Calculated properties

A sheet of BaSrBi4O8 was studied in SevenNet-l3i5 (machine-learned potential), where its E_mix (reference: SrBi₂O₄ and BaBi₂O₄ sheets of the same type) equals 3.629 meV per atom.